Calculated properties

Calculations on Cu₃GeTe₄ in I4̄2m with r2SCAN+rVV10 yield a magnetic moment per atom of 0.00 Bohr magnetons per atom.
Calculations on NdMgAsO in P4/nmm with r2SCAN+rVV10 (remark: 4f moments left out) yield a magnetic moment per atom of 0.00 Bohr magnetons per atom.